DFT results

Task: estimate the HSE06+D3 result for La2HFCl4 [C2/m].
Answer: mean interatomic distance between hydrogen and its 3 nearest neighbouring atoms 2.349 angstrom and mean interatomic distance between fluorine and its 3 nearest neighbouring atoms 2.388 angstrom